Simulation summary

| Formula | Space group | Case | Functional | Result |
|---|---|---|---|---|
| NbCr2C2 | Cmcm | - | r²SCAN | maximum magnetic moment on an individual atom 2.22 μB; μ0M 0.00 T; spin polarization ratio at the Fermi energy (absolute value) 0.00 %; FM stabilisation energy against the most favourable competing order -161 meV per magnetic atom |
| SrErPt4 | F-43m | (111)-oriented surface | r²SCAN | E_surf 1.32 J/m² |